First-principles data

Within r²SCAN, Fe₃Sc₂Ga₃Se₁₂ in P6₃, no. 173 is found to have an enthalpy of formation of -0.83 eV atom⁻¹. Within r²SCAN, ZrCrSi in Pnma, no. 62 is found to have an enthalpy of formation of -0.63 eV atom⁻¹. ZrTiB₄ in Pbam, no. 55 was studied in r²SCAN, where its enthalpy of formation equals -0.84 eV atom⁻¹. La₂Pd₆Ge in Fm3̄m, no. 225 was studied in r²SCAN, where its enthalpy of formation equals -0.83 eV atom⁻¹. Y3AsTe2Cl2 in Immm was studied in r2SCAN+rVV10, where its enthalpy of formation equals -2.01 eV atom⁻¹. IrB in P6₃/mmc, no. 194 was studied in r²SCAN, where its enthalpy of formation equals -0.16 eV atom⁻¹. Within r²SCAN, SrIr₃GaSi in P6̄m2, no. 187 is found to have an enthalpy of formation of -0.69 eV atom⁻¹. UN in R3̄m, no. 166 was studied in r²SCAN, where its enthalpy of formation equals -1.52 eV atom⁻¹. When UN (Fm-3m) is measured, the formation enthalpy is -290.8 kJ/mol (298 K). WMoF₆ in P31c, no. 159 was studied in r²SCAN, where its enthalpy of formation equals -2.35 eV atom⁻¹. Within r²SCAN, RbAgTa₂O₆ in Fm3̄m, no. 225 is found to have an enthalpy of formation of -2.52 eV atom⁻¹. Within r²SCAN, GdThSi₄ in P6/mmm, no. 191 is found to have an enthalpy of formation of -0.59 eV atom⁻¹. LuIr₃B in Pm3̄m, no. 221 was studied in r²SCAN, where its enthalpy of formation equals -0.73 eV atom⁻¹. Within r²SCAN, Na₂TlBi₅ in I4/mmm, no. 139 is found to have an enthalpy of formation of -0.14 eV atom⁻¹. Within r²SCAN, Ti2Zn4O in P-3m1 is found to have an enthalpy of formation of -0.83 eV atom⁻¹. Within r²SCAN, Ra₃SiO₅ in P4̄3m, no. 215 is found to have an enthalpy of formation of -2.94 eV atom⁻¹. CuBC₄N₄ in P4̄3m, no. 215 was studied in GGA-PBE, where its enthalpy of formation equals 0.22 eV atom⁻¹. Within r2SCAN+U, Fe₂F₇ in I4/mmm, no. 139 is found to have an enthalpy of formation of -2.27 eV atom⁻¹. RbTlTe₂ in I4̄m2, no. 119 was studied in r²SCAN, where its enthalpy of formation equals -0.63 eV atom⁻¹. Within r2SCAN+U, PdVF₇ in Cm, no. 8 is found to have an enthalpy of formation of -2.25 eV atom⁻¹. Within r2SCAN+rVV10, MnSn₂Te₃ in P4/nmm, no. 129 is found to have an enthalpy of formation of -0.35 eV atom⁻¹. Within r2SCAN+rVV10, Pd₃Hg₄Pb₃ in Im3̄m, no. 229 is found to have an enthalpy of formation of -0.12 eV atom⁻¹. Within r²SCAN, CoPd in I4₁/amd, no. 141 is found to have an enthalpy of formation of 0.06 eV atom⁻¹. MnRhIr in P4/mmm was studied in r²SCAN, where its enthalpy of formation equals -0.30 eV atom⁻¹. Within r2SCAN+rVV10, YPdBr₆ in P1̄, no. 2 is found to have an enthalpy of formation of -1.13 eV atom⁻¹.